Within RPA@PBEsol, Co2 Nb1 Sb1 [#225] (remark: doubtful: it includes the strain energy of another functional's geometry) is found to have an E_form of 0.01 eV/atom.
C18H12F4 [#2] was studied in rVV10 (remark: doubtful: the cell isn't fully relaxed), where its E_form equals -0.30 eV/atom.
TaWAs2 [Imm2] was studied in AM05 (remark: doubtful: it includes the strain energy of another functional's geometry), where its E_form equals -0.26 eV/atom.
Within DFT-LDA, C2 Nb1 Ti1 [#123] is found to have an E_form of -0.85 eV/atom.